With r²SCAN+rVV10 shifted to the HSE06 gap, we obtain for triclinic Zn₂OsCl₈ (P1̄) a calculated energy difference ΔE (absorption onset minus band gap) of 0.02 eV, a direct absorption onset at α = 10 μm⁻¹ of 1.74 eV, a direct absorption coefficient at 589 nm of 0.31 per μm and an ideal solar cell efficiency η (thickness L = 0.5 μm, direct absorption) of 22.7 %.
With HSE06+SOC, we obtain for holes in monoclinic HBO₂ (metaboric acid) (P2₁/c) (remark: The holes are so heavy that they may hop rather than move in bands, which the calculation assumes) a maximum S²σ/τ at 300 K of 7.3 ×10¹⁰ W/(m K² s), a maximum S²σ/τ at 600 K of 7.3 ×10¹⁰ W/(m K² s) and a maximum S²σ/τ at 900 K of 7.4 ×10¹⁰ W/(m K² s).
With r²SCAN+rVV10 with HSE06 band edges, we obtain for Bi₂S₃(100) (Pnma)/HgCdTe₂(100) (P4̄m2) [zincblende (110)] (remark: this method missed its lab check) a conduction band offset E_c(Bi₂S₃) − E_c(HgCdTe₂) of -0.04 eV.
With DFT-r2SCAN, we obtain for a neutral vacant Bi site in orthorhombic Sr₂Bi₂O₇ (Imma) (site 4b at 0 0 0.5, Bi-rich) a formation energy before relaxation of 12.23 eV.